| Crystal | Space group | Case | Functional | Result |
|---|---|---|---|---|
| NiP4Si3 (0 0 1) surface | No. 121 | top layer 2 P, then 2 Si, from the bulk band edges | r²SCAN | electron affinity (EA) 4.69 eV |
| CeCl8Pb2 | No. 12 | - | r2SCAN+rVV10 | dNN(Ce–Cl) 2.56 Å; dNN(Pb–Cl) 2.76 Å |